DFT results

compound	system	functional	remark	0/-2 CTL referenced to the 4H-SiC VBM [eV]	ε(0/-2) relative to the conduction band minimum of 4H-SiC, measured downward [eV]	thermodynamic transition level ε(0/-2) relative to the valence band maximum of amorphous SiO2 [eV]	trap depth below the conduction band of amorphous SiO2, 0/-2 transition [eV]
polar-face SiO2/4H-SiC structure with one Si atom near the interface replaced by C	1.3 Å from the C-face 4H-SiC (000-1) interface (interface 2) into the amorphous SiO2, bonded to 4 O	HSE06	one site in one model; includes a wider rearrangement of the stack; involves a charge that breaks a bond of the interface's own; this method missed its lab check	2.52	0.61	4.82	2.65